Within r²SCAN+rVV10, Sc2SnO4 [P21/c] is found to have a volume of 13.9 Å³ per atom.
Within DFT (r2SCAN), Mo2Fe3Si [P4332] is found to have a calculated band gap of 0.00 eV.
Within DFT (r2SCAN), rhombohedral KORb [R-3m] is found to have a volume of 23.6 Å³ per atom.
Within DFT (r2SCAN), monoclinic BiO4Tl [P21/c] is found to have a volume of 13.8 Å³ per atom.
Within r²SCAN+U, MnSc2O4 [Fd-3m] is found to have a bulk modulus of 157 GPa.
hexagonal CrFeP [P-62m] was studied in DFT (r2SCAN), where its largest atomic moment equals 2.69 μB, its magnetisation equals 0.00 T, its size of the spin polarisation at Fermi level equals 0.00 % and its lead of parallel spins over the best other order equals -85 meV per magnetic atom.
Within DFT (r2SCAN), the orthorhombic BaBi3Pd5(001) surface [Cmcm] is found to have a surface energy of 0.79 J/m².
The (10-14) surface of Sc2GaVN2 [P63/mmc] was studied in DFT (r2SCAN), where its work function equals 3.69 eV.